Simulation summary

amorphous SiO2 surface carrying 4.1 × 10¹⁴ OH/cm², band of the umbrella of CH3 bonded to C (mixed with the wag of CH2 bonded to C and N; one mode per cell) at the reacting site after the step O-H* + (O)2Hf(NEtMe)2* → (O)3Hf(NEtMe)* + HNEtMe (earlier: Hf(NEtMe)4 binds at O-H and loses NEtMe as HNEtMe, then the grafted group loses NEtMe as HNEtMe to another O-H), lateral cell size 1.5 nm² by r²SCAN+rVV10 (remark: one small patch, and a learned potential made the glass; the product may have lower forms) → relative weight of the specified vibration in the band 72 %